Simulation summary

When rock-salt LuTe is calculated with DFT-PBEsol, the DOS near EF (about ±0.2 eV) is 0.540 states/eV per atom and the mean Fermi speed is 8.298 10⁵ m/s.
When TaCo2Sn (space group Fm-3m) is calculated with LDA (VWN) (remark: doubtful: the smearing may have much effect on the result), the DOS near EF (about ±0.2 eV) is 1.192 states/eV per atom, the mean Fermi speed is 1.754 10⁵ m/s, the spin polarization near EF is -47.97 % and the maximum site-projected spin moment is 0.552 μ_B.